Simulation summary

perovskite CaTiO3 with 2 Y for Ca and 1 Ca vacancy in 8 formula units (lowest arrangement found, stress-free, space group Pm, pseudocubic axes a ≤ b ≤ c) was studied in LDA (remark: the same calculation in PBEsol on the r2SCAN+rVV10 structure missed its lab check), where its optical dielectric constant ε_opt (E ∥ a) equals 6.22, its electronic dielectric constant ε∞ along b equals 6.03 and its c-axis electronic dielectric constant equals 6.18. An O atom (bonded to 3 In and 1 Zn; 3.64 Å from the defect) at an O vacancy (charge 0; the missing O was bonded to 2 In and 1 Ga; nearest metals Ga at 1.8 Å, In at 1.8 Å, In at 2.7 Å, Ga at 2.9 Å and Zn at 3.3 Å) in low-density amorphous InGaZnO₄ (5.53 g/cm³) was studied in LAK on r2SCAN geometries (remark: such values missed their lab check; a learned potential made the glass), where its oxygen-17 quadrupolar coupling C_Q equals 2.13 MHz. The reaction [C7H17NO2Si]H* + HfCl4 → [C7H17NO2Si]HfCl3* + HCl at a full inhibitor layer of (3-aminopropyl)triethoxysilane (bound by APTES + H* → SiC7H18NO2* + C2H6O; 1.4 per nm²), less one molecule per cell, on amorphous SiO₂ with 4.1 OH/nm² (1.45 nm² surface unit cell) was studied in r2SCAN+rVV10 (remark: not checked against measurements; one patch of a glass that a learned potential made; the slab has a lower form), where its reaction energy with the products still adsorbed, referenced to the separated reactants equals 0.56 eV and its reaction energy from the separated reactants to the separated products equals 0.61 eV. Within scalar-relativistic r2SCAN, the isolated neutral Ar–Zr diatomic system (lowest-lying state found, central collision (b = 0), energy in the centre-of-mass frame) (remark: not checked against measurements; r2SCAN's free Zr atom has a configuration that isn't the lowest in CCSD(T)) is found to have a classical turning point at 1 eV of 2.271 Å, a classical turning point at 3 eV of 2.009 Å, a classical turning point at 10 eV of 1.692 Å, a classical turning point at 30 eV of 1.390 Å and a classical turning point at 100 eV of 1.071 Å.